First-principles data

1. CuCo₄Ti₃ (No. 166): r2SCAN, with independent particles imaginary part of the film's refractive index at 365 nm 3.69, film refractive index at 365 nm 3.27